Calculated properties

Formula	Method	Remark	Thermochemical threshold at 0 K [eV]
gas-phase ion-pair formation e⁻ + InMe2(tBu) → InMe2⁻ + tBu⁺ + e⁻	B2GP-PLYP-D3(BJ)//ωB97X-D3(BJ)	not checked against measurements	7.68
the gas-phase dissociative electron attachment e⁻ + ZrH2F2 → ZrHF2⁻ + H	r²SCAN-D4//ωB97X-D3(BJ)	not checked against measurements	2.20